Within r²SCAN, the (11-20) face of ordered Cd0.8Zn0.2S0.8Te0.2 (R3m) (4.1 Å film) is found to have a surface formation energy of 0.3 J/m^2.
Within HSE06, the (110) face of ordered Ta0.8Nb0.2Mo (P4/mmm) (4.5 Å film) (remark: doubtful) is found to have an electronic DOS in a window of about ±0.2 eV centered on the Fermi energy of 0.945 states/eV per atom.
The (100) surface of Ga5P2As2Sb (C2) (8.9 Å film) was studied in TM, where its EA equals 3.9 eV.
The point defect Ga_Al in ordered AlAs0.5Sb0.5 (I-42d) (12.5% Ga) was studied in HSE06, where its theoretical largest spacing between adjacent energy levels near the Fermi level equals 1.815 eV and its theoretical ε(lowest unoccupied) − ε(highest occupied) equals 1.815 eV.
Within vdW-DF-cx, a vanadium-for-W substitution in WSi4C5 (R3m) (1 in 4) is found to have an electronic DOS in a window of about ±0.4 eV centered on the Fermi energy of 0.220 states/eV per atom.
A neutral Ca-on-Cs antisite in Cs2CaMnF6 (Fm-3m) (30-atom cell) was studied in PBEsol, where its total spin moment per cell equals 14 μ_B and its maximum site-projected spin moment equals 4.356 μ_B.
The (001) face of NiIr2O6 (P42/mnm) (13.9 Å film) was studied in SevenNet-l3i5 (machine-learned potential), where its surface formation energy equals 1.6 J/m^2.
The (100) face of ordered Hf0.5Zr0.5TaSi (I4mm) (3.8 Å film) was studied in r2SCAN+SOC (remark: doubtful: it includes the strain energy of another functional's geometry), where its surface formation energy equals 2.5 J/m^2.
Within PBEsol, Cr2ZrBa3O9 (P-3m1) is found to have an electronic DOS in a window of about ±0.4 eV centered on the Fermi energy of 0.350 states/eV per atom, a spin polarisation of the electronic states near the Fermi level of 97.43 % and a maximum site-projected spin moment of 1.700 μ_B.
The (010) face of Ga2IrLa5 (Pbam) (12.1 Å film) was studied in r²SCAN, where its average nearest-neighbour interatomic distance equals 2.955 Å, its film thickness t from the outermost nuclear positions equals 10.99 Å and its shortest nearest-neighbor distance equals 2.703 Å.
The point defect Hf_Nb (site 1 of 2) in niobium diselenide (NbSe2) (P63/mmc) (1 in 12) was studied in HSE06+D3(BJ), where its ΔE_sub equals -1.2 eV.
Within r2SCAN+D3(BJ), the point defect Ga_Ni in O1-nickel dioxide (P-3m1) (1 in 9) is found to have a total spin moment per cell of 1 μ_B and a maximum site-projected spin moment of 0.151 μ_B.